Simulation summary

We ran harmonic transition-state theory on rev-vdW-DF2 on the reaction Al(acac)Cl2* → Al(acac)Cl* + Cl* on Al-terminated θ-CuAl2(001) (acac: acetylacetonate) (remark: this method missed its lab check on barriers) and found that its log10 of the reactive sticking coefficient at 300 °C is 0.0. We ran harmonic transition-state theory on optB88-vdW//rev-vdW-DF2 on the reaction Ru(EtCp)2* → Ru(cyclo[C(CHCH3)CHCHCHCH])(EtCp)* + H* on Ru(0001) precovered with 5.0 H per nm² (1.59 nm² cell) (remark: the same calculation in rev-vdW-DF2 missed its lab check on clean surfaces' barriers; the search may have missed a lower arrangement of the layer; any barrier to entering the layer is left out; may be too fast, as any rise to the separated fragments isn't counted) and found that its base-10 logarithm of the reaction probability per incident gas molecule at 300 °C, if not blocked by the layer is 0.0. We ran harmonic transition-state theory on optB88-vdW//rev-vdW-DF2 on the reaction Rh(acac)(CO)2* → Rh(CH3C(O)CHC(CH2)O)(CO)2* + H* on Rh(111) precovered with 23.5 B per nm² (1.57 nm² cell, acac: acetylacetonate) (remark: the same calculation in rev-vdW-DF2 missed its lab check on clean surfaces' barriers; the layer has a lower arrangement that the search missed; the barrier may be too high, as the path starts above the reactants' lowest state; the surface itself rearranges; the search may have missed a lower arrangement of the layer; may be too fast, as any rise to the separated fragments isn't counted) and found that its log10 of the reactive sticking coefficient at 300 °C is 0.0. When the reaction MoO2Br2* → MoO2Br* + Br* on Mo(110) precovered with 6.2 O per nm² (1.12 nm² cell) is calculated with harmonic transition-state theory on r2SCAN+rVV10//rev-vdW-DF2 (remark: the same calculation in rev-vdW-DF2 missed its lab check on clean surfaces' barriers; the layer rearranges into a higher form than its reference, and a lower one may exist; may be too fast, as any rise to the separated fragments isn't counted), the base-10 logarithm of the reaction probability per incident gas molecule at 300 °C, if not blocked by the layer is 0.0.